{"formula": "argyrodite Ag7PSe6", "xc": "r²SCAN shifted to the HSE06 gap", "zero-frequency electronic refractive index": 2.87, "ion-clamped dielectric constant": 8.21, "n(589 nm)": 3.24, "E_onset (direct absorption, α = 1/μm) [eV]": 1.40, "theoretical optical absorption onset relative to E_g [eV]": 0.04, "E_onset (direct absorption, α = 10/μm) [eV]": 2.38}